Compound & Symmetry & Case & Method & Result \\
\hline
antimony monohydride & P2$_{1}$/m & - & rev-vdW-DF2 & calculated band gap 0.0 eV \\
Cu$_{2}$O$_{4}$Sr & Pmna & - & DFT-PBEsol & formation energy -1.3 eV/atom \\
Ag$_{5}$Hf & P4/mmm & +2% biaxial strain parallel to (001), zero out-of-plane strain & hybrid DFT (HSE06) & density of states within about 0.2 eV of the Fermi level 0.492 states/eV per atom; energy relative to the unstrained cell 8.662 meV/atom; mean in-plane stress, positive in tension 3.483 GPa \\
AuPdRhZr & Pmmm & - & r²SCAN+SOC & formation energy -0.8 eV/atom \\